Calculated properties

We ran PET-MAD-S 1.6 (machine-learned potential) on Hf₄GaGeC₂ (No. 187) and found that its lowest zone-centre optic mode frequency (negative when imaginary) is 58.40 1/cm.
When NaIBr₂ (No. 166) is calculated with PBEsol, the lowest zone-centre optic mode frequency (negative when imaginary) is 54.39 1/cm.